Crystal  Symmetry  Theory  Compression modulus [GPa]
MgTiCu2Ga2  P-3m1  PET-OMAD-S (machine-learned potential)  87
IrInO4  I4_1md  DFT-PBEsol  209